Calculated properties

According to r²SCAN on HSE06 geometries, the Fe_i defect in gallium arsenide (GaAs) (charge +2, spin 2, about C3v symmetry, nucleus: As with 1 Fe at 2.48 Å and 4 Ga at 2.51 to 2.55 Å, 2.48 Å from the atom with the most spin, mean of 3 alike) (remark: the isotropic part lacks core polarization; in a test radical the isotropic part was over 25% off the all-electron value) has a Fermi contact hyperfine constant of ⁷⁵As of 11.2 MHz and an axial component T of the As-75 hyperfine tensor (A∥ = a_iso + 2T) of 5.19 MHz.